Simulation summary

formula	space group	system	method	result
BiFe₂O₈Sb	P2	-	r²SCAN+U	formation enthalpy -1.47 eV per atom
CrO₆SrTi	P1̄	-	r2SCAN	ρ_calc 3.74 g/cm³; formation energy with respect to competing phases 36 meV/atom; cohesive energy per atom 5.78 eV per atom
AlB₆K₂Si	R3m	-	r2SCAN	shear modulus G 56.4 GPa; Young's modulus E 131 GPa
GaSb3O6	P21/c	no spin	r²SCAN+U+rVV10	computed lowest direct bandgap 2.29 eV